{"formula": "hydroxylated monoclinic ZrO2 (-111) facet with 4.5 μ-OH groups per nm²", "case": "C atom (bonded to 3 H and N; C-N 1.45 Å) of intact adsorbed Zr(NMe2)4, adsorption density 0.75 nm⁻²", "xc": "PBEsol ΔSCF on r2SCAN+rVV10 geometries", "remark": "not checked against measurements; a bond of the surface opens", "C 1s XPS binding-energy shift referenced to the 8-atom mean for C bonded to 3 H and N in gaseous Zr[N(CH3)2]4 [eV]": -0.33}
{"formula": "clean NiSi(010) (Pnma setting, b the shortest axis)", "case": "C atom (bonded to H, N and C, and to Si of the surface) of intact adsorbed pyrrole, adsorption density 0.89 nm⁻²", "xc": "RPBE ΔSCF on r2SCAN+rVV10 geometries", "remark": "not checked against measurements; the thin slab distorts; the surface is metastable, as it has a lower form", "core-level C 1s binding-energy shift (relative to C bonded to H, N and C in gaseous pyrrole, after adding the adsorbate-free surface's work function) [eV]": -0.72}
{"formula": "NH2/NH3-terminated GaN(0001) (3:1, one adsorbate on each top Ga atom)", "case": "C atom (in C5HF6O2, which has no bond to the surface; bonded to 3 F and C; one of 2 alike) of reacted hexafluoroacetylacetone (enol) (split into C5HF6O2 (with no bond to the surface) and H (on N)), adsorption density 0.95 nm⁻²", "xc": "PBEsol ΔSCF on r2SCAN+rVV10 geometries", "remark": "not checked against measurements; the slab has an unscreened polarization field; other products may be lower", "C 1s binding energy shift referenced to gas-phase 1,1,1,5,5,5-hexafluoro-2,4-pentanedione (C bonded to 3 F and C), mean over 2 such atoms [eV]": -2.88}
{"formula": "adsorbate-free Ru(0001)", "case": "C atom (bonded to 3 H and C, and to Ru of the surface) of intact adsorbed W(NtBu)2(NMe2)2, adsorption density 0.63 nm⁻²", "xc": "PBEsol ΔSCF on r2SCAN+rVV10 geometries", "remark": "not checked against measurements; partly dissociated, with a bond stretched by over 18%; at best metastable, as a reacted form is lower", "core-level C 1s binding-energy shift (relative to C bonded to 3 H and C in gaseous W(NtBu)2(NMe2)2, after adding the adsorbate-free surface's work function) [eV]": -0.40}
{"formula": "pristine AlN(10-10)", "case": "C atom (in C4H10AlO; bonded to 3 H and C; one of 2 alike) of reacted AlMe2(OiPr) (split into C4H10AlO (on Al and N) and CH3 (on Al)), adsorption density 0.59 nm⁻²", "xc": "PBEsol ΔSCF on r2SCAN+rVV10 geometries", "remark": "not checked against measurements; other products may be lower", "C 1s binding energy minus that of C bonded to 3 H and one C in gaseous AlMe2(OiPr) [eV]": -0.56}
{"formula": "SiO2(101) (α-cristobalite, single SiOH: 4.9 nm⁻²)", "case": "C atom (in a molecule with no bond to the surface; bonded to 2 H, C and As; one of 3 alike) of intact adsorbed AsEt3, adsorption density 0.61 nm⁻²", "xc": "HSE06 ΔSCF on r2SCAN+rVV10 geometries", "remark": "not checked against measurements", "core-level C 1s binding-energy shift (relative to C bonded to 2 H, C and As in gaseous AsEt3) [eV]": 0.01}
{"formula": "SiO2 on the (0001) and (000-1) surfaces of 4H-SiC", "case": "C atom (bonded to 3 Si at 1.88 to 1.90 Å and 1 P at 1.89 Å; bonded to the added P; 1.4 Å into the 4H-SiC from the interface at the Si face (0001) of 4H-SiC) at a Si dangling bond (backed by three C) with P in place of the Si (charge 0; 0.6 Å into the 4H-SiC from the interface at the Si face (0001) of 4H-SiC) in a stack", "xc": "HSE06 ΔSCF", "remark": "atoms' shifts narrowly missed their lab check; one small model of the interface", "E_B(C 1s, with defect) − E_B(C 1s, same atom without defect) [eV]": 0.37}
{"formula": "amorphous Si3N4 surface bearing 4.3 F nm⁻² and 4.3 NH nm⁻²", "case": "C atom (bonded to H and 2 C; one of 3 alike) of intact adsorbed pyridine, adsorption density 0.86 nm⁻²", "xc": "r2SCAN ΔSCF on r2SCAN+rVV10 geometries", "remark": "not checked against measurements; one small patch, and a learned potential made the glass; the surface is metastable, as it has a lower form; less sure, as electrons probably drifted into a level that the hole pulls down", "ΔE_B(C 1s) vs. C bonded to H and 2 C in pyridine gas, averaged over 3 such atoms [eV]": 0.39, "final-state (screening) part of the C 1s shift (relative to C bonded to H and 2 C in gaseous pyridine, a mean over 3 such atoms) [eV]": -1.22}
{"formula": "adsorbate-free Ge(100) with buckled Ge-Ge dimers in a p(2×2) arrangement", "case": "C atom (bonded to 3 H and C; one of 4 alike) of intact adsorbed Si(OEt)4, adsorption density 0.78 nm⁻²", "xc": "HSE06 ΔSCF on r2SCAN+rVV10 geometries", "remark": "not checked against measurements", "shift in C 1s core-electron binding energy from that of C bonded to 3 H and C in gas-phase Si(OEt)4 [eV]": -0.51}
{"formula": "bare (001) surface of monoclinic HfO2", "case": "C atom (bonded to H, 2 C and Ru, and to Hf of the surface; one of 2 alike) of intact adsorbed RuCp2, adsorption density 0.95 nm⁻²", "xc": "r2SCAN ΔSCF on r2SCAN+rVV10 geometries", "remark": "not checked against measurements; the surface is metastable, as it has a lower form; a bond of the surface opens", "core-level C 1s binding-energy shift (relative to C bonded to H, 2 C and Ru in gaseous RuCp2) [eV]": 0.64, "initial-state part of the C 1s shift (relative to C bonded to H, 2 C and Ru in gaseous RuCp2) [eV]": 1.79, "final-state (screening) part of the C 1s shift (relative to C bonded to H, 2 C and Ru in gaseous RuCp2) [eV]": -1.15}
{"formula": "OH/H-terminated Si(100)-(2×1) (one of each per dimer, all OH on the same side of the dimer row)", "case": "C atom (in C16H41HfN4; bonded to 2 H, N and C; one of 8 alike) of reacted Hf(NEt2)4 (turned into C16H41HfN4 (with H from the slab, on O)), adsorption density 0.42 nm⁻²", "xc": "HSE06 ΔSCF on r2SCAN+rVV10 geometries", "remark": "not checked against measurements; the surface is metastable, as it has a lower form; other products may be lower", "core-level C 1s binding-energy shift (relative to C bonded to 2 H, N and C in gaseous Hf(NEt2)4, a mean over 8 such atoms) [eV]": -0.70}
{"formula": "hydroxylated (111) surface of MgO with a bridging OH coverage of 13.1 nm⁻²", "case": "C atom (bonded to 2 H, C and Zn; one of 2 alike) of intact adsorbed ZnEt2, adsorption density 1.09 nm⁻²", "xc": "PBEsol ΔSCF on r2SCAN+rVV10 geometries", "remark": "not checked against measurements", "C 1s CLS relative to C bonded to 2 H, C and Zn in gas-phase DEZ [eV]": -2.71}
{"formula": "adsorbate-free Ir(111)", "case": "C atom (in C10H9Co2O4; bonded to 2 C and 2 Co) of reacted dicobalt hexacarbonyl tert-butylacetylene (split into C10H9Co2O4 (on Ir), 2 × CO (on Ir) and H (on Ir)), adsorption density 0.63 nm⁻²", "xc": "RPBE ΔSCF on r2SCAN+rVV10 geometries", "remark": "not checked against measurements; other products may be lower", "core-level C 1s binding-energy shift (relative to C bonded to 2 C and 2 Co in gaseous CCTBA, after adding the adsorbate-free surface's work function) [eV]": -1.38}
{"formula": "adsorbate-free Mo(110)", "case": "C atom (in C10H9Ni; bonded to H and 2 C, and to Mo of the surface; one of 3 alike) of reacted NiCp2 (split into C10H9Ni (on Mo) and H (on Mo)), adsorption density 0.89 nm⁻²", "xc": "PBEsol ΔSCF on r2SCAN+rVV10 geometries", "remark": "not checked against measurements; other products may be lower", "XPS chemical shift of C 1s vs. C bonded to 4 H in CH4(g) (adsorbate-free surface work function added) [eV]": -2.11}
{"formula": "adsorbate-free W(110)", "case": "C atom (in C6H18N3Ti; bonded to 3 H and N; one of 6 alike) of the adsorbed product of the step Ti(NMe2)4 → Ti(NMe2)3* + NMe2*, adsorption density 0.88 nm⁻²", "xc": "RPBE ΔSCF on r2SCAN+rVV10 geometries", "remark": "not checked against measurements; the product may have lower forms", "core-level C 1s binding-energy shift (relative to C bonded to 3 H and N in gaseous Ti(NMe2)4, a mean over 8 such atoms, after adding the adsorbate-free surface's work function) [eV]": -0.81}
{"formula": "hydroxylated hexagonal La2O3(0001) surface at a coverage of 10.0 OH nm⁻²", "case": "C atom (in C12H29N3Ta; bonded to 2 H, N and C; 4.0 Å above the adsorbate-free surface's top heavy atom) of the adsorbed product of the step O-H* + Ta(NtBu)(NEt2)3 → O-Ta(NtBu)(NEt2)2* + HNEt2, adsorption density 0.83 nm⁻²", "xc": "HSE06 ΔSCF on r2SCAN+rVV10 geometries", "remark": "not checked against measurements; one of several forms of this termination; the surface is metastable, as it has a lower form; the product may have lower forms; a little less sure, as it converged slowly", "core-level C 1s binding-energy shift (relative to C bonded to 2 H, N and C in gaseous Ta(NtBu)(NEt2)3, a mean over 6 such atoms) [eV]": -1.72}
{"formula": "Si0.5Ge0.5(100)-(2×1):Cl with one Cl per dimer atom", "case": "C atom (bonded to H and 2 C; one of 3 alike) of intact adsorbed pyridine, adsorption density 0.82 nm⁻²", "xc": "PBEsol ΔSCF on r2SCAN+rVV10 geometries", "remark": "not checked against measurements; one random arrangement of the alloy; a bond of the surface opens; less sure, as electrons probably drifted into a level that the hole pulls down", "ΔE_B(C 1s) vs. C bonded to H and 2 C in pyridine gas, averaged over 3 such atoms [eV]": 0.37}
{"formula": "hydroxyl-terminated beta-Ga2O3 (010) surface carrying 5.8 OH/nm² at terminal sites and 5.8 OH/nm² at bridging sites", "case": "C atom (in C4H10GaO; bonded to 3 H and C; one of 2 alike) of the adsorbed product of the step O-GaEt2* + N2O → O-GaEt(OEt)* + N2 (earlier: GaEt3 binds at O-H and loses Et as C2H6), adsorption density 0.73 nm⁻²", "xc": "HSE06 ΔSCF on r2SCAN+rVV10 geometries", "remark": "not checked against measurements; the product may have lower forms", "carbon 1s core-electron binding energy shift (ΔCEBE) relative to the C site bonded to 3 H and one C in gaseous Ga(C2H5)3 [eV]": -0.21}
{"formula": "bare Co(0001)", "case": "C atom (bonded to H, 2 C and Mo; C-C 1.45 to 1.46 Å, C-Mo 2.23 Å) of intact adsorbed Mo(C6H6)2, coverage 1.19 per nm²", "xc": "r2SCAN ΔSCF on r2SCAN+rVV10 geometries", "remark": "not checked against measurements; partly dissociated, with a bond stretched by over 18%", "core-level C 1s binding-energy shift (relative to C bonded to H, 2 C and Mo in gaseous Mo(C6H6)2, after adding the adsorbate-free surface's work function) [eV]": -1.18, "initial-state part of the C 1s shift (relative to C bonded to H, 2 C and Mo in gaseous Mo(C6H6)2, after adding the adsorbate-free surface's work function) [eV]": 1.15, "final-state (screening) part of the C 1s shift (relative to C bonded to H, 2 C and Mo in gaseous Mo(C6H6)2, after adding the adsorbate-free surface's work function) [eV]": -2.33}
{"formula": "adsorbate-free Cu(111)", "case": "C atom (in C11H10Co2O5; bonded to 2 C and 2 Co) of the adsorbed product of the step CCTBA → CO* + C11H10Co2O5* (CCTBA dissociates at its Co-C bond), adsorption density 1.14 nm⁻²", "xc": "RPBE ΔSCF on r2SCAN+rVV10 geometries", "remark": "not checked against measurements; the product may have lower forms", "core-level C 1s binding-energy shift (relative to C bonded to 2 C and 2 Co in gaseous CCTBA, after adding the adsorbate-free surface's work function) [eV]": -1.69}
{"formula": "bare a-Al2O3", "case": "C atom (bonded to 3 H, and to Al of the surface) of intact adsorbed InMe3, adsorption density 0.90 nm⁻²", "xc": "r2SCAN ΔSCF on r2SCAN+rVV10 geometries", "remark": "not checked against measurements; one small patch, and a learned potential made the glass; partly dissociated, with a bond stretched by over 18%; at best metastable, as a reacted form is lower", "C 1s XPS chemical shift vs. gas-phase In(CH3)3 (C bonded to 3 H and In) [eV]": -0.06, "initial-state component of the C 1s core-level shift (CLS) with respect to C bonded to 3 H and In in the free InMe3 molecule [eV]": 0.47, "core-hole screening contribution to the carbon 1s shift relative to C bonded to 3 H and In in gaseous InMe3 [eV]": -0.53}
{"formula": "pristine InAs(110)", "case": "C atom (in C6H14N; bonded to 3 H and C; one of 4 alike) of the adsorbed product of the step SiH3(NiPr2) → SiH3* + NiPr2*, adsorption density 0.64 nm⁻²", "xc": "PBEsol ΔSCF on r2SCAN+rVV10 geometries", "remark": "not checked against measurements; the product may have lower forms", "chemical shift ΔE_b of the carbon 1s binding energy relative to carbon bonded to 3 hydrogen atoms and to carbon in SiH3(NiPr2) vapour [eV]": -1.51}
{"formula": "pristine GaAs(110)", "case": "C atom (bonded to 3 H and C; one of 4 alike) of intact adsorbed Si(OEt)4, adsorption density 0.74 nm⁻²", "xc": "r2SCAN ΔSCF on r2SCAN+rVV10 geometries", "remark": "not checked against measurements", "shift in C 1s core-electron binding energy from that of C bonded to 3 H and C in gas-phase Si(OEt)4 [eV]": 0.01, "initial-state part of the C 1s shift (relative to C bonded to 3 H and C in gaseous Si(OEt)4) [eV]": 1.39, "final-state (screening) part of the C 1s shift (relative to C bonded to 3 H and C in gaseous Si(OEt)4) [eV]": -1.38}
{"formula": "pristine In0.5Ga0.5As(110)", "case": "C atom (bonded to O, and to Ga of the surface) of intact adsorbed CO, adsorption density 0.69 nm⁻²", "xc": "r2SCAN ΔSCF on r2SCAN+rVV10 geometries", "remark": "not checked against measurements; the alloy is an ordered stand-in; less sure, as electrons probably drifted into a level that the hole pulls down", "C 1s binding energy minus that of C bonded to O in gaseous CO [eV]": -4.20, "final-state relaxation contribution to the C 1s chemical shift from carbon bonded to oxygen in the free CO molecule [eV]": -5.65}